DFT results

GGA-PBEsol predicts that Cd2Bi2S4IBr (Cm) (+2.4% biaxial strain in the (001) plane) has a hole effective mass (harmonic mean over directions) of 1.098 m_0, an energy relative to the unstrained structure of 5.602 meV/atom and an average in-plane stress (σxx + σyy)/2 (tensile > 0) of 1.509 GPa.